First-principles data

According to CCSD(T)//ωB97X-D3(BJ), the exchange reaction TaHBr₄(g) + SiH₄(g) → TaH₂Br₃(g) + SiH₃Br(g) (remark: not checked against measurements) has a reaction enthalpy at 298 K of 62.2 kJ/mol.

At the CCSD(T)//ωB97X-D3(BJ) level, the exchange reaction TaH₃Br₂(g) + SiH₄(g) → TaH₄Br(g) + SiH₃Br(g) (remark: not checked against measurements) shows a reaction enthalpy at 298 K of 134.2 kJ/mol.